Calculated properties

PET-OMAD-S (machine-learned potential) predicts that Al<sub>10</sub>Cu<sub>2</sub>Co<sub>2</sub>Ir (P4mm, no. 99) (+1% isotropic strain within the (001) plane) has a volume per atom of 15.8 Å3/atom.

PBE predicts that CoNaO<sub>2</sub> (Pmmn, no. 59) (ε_[001] = +1%, uniaxial) has a volume per atom of 10.7 Å3/atom.

rigid-ion Morse (force field) gives MgZnGeO4 (Imma) (-2% uniaxial strain along [100]) a volume per atom of 10.2 Å3/atom.

PET-OMAD-S (machine-learned potential) gives YSc<sub>3</sub>B<sub>2</sub>N<sub>6</sub> (Cm, no. 8) (-2% isotropic strain within the (100) plane) a volume per atom of 14.1 Å3/atom.